First-principles data

H* on Ir(111) with 5.0 pre-adsorbed P* per nm², surface cell area 1.61 nm²; rev-vdW-DF2; minimum adsorbate–surface H–Ir distance 1.60 Å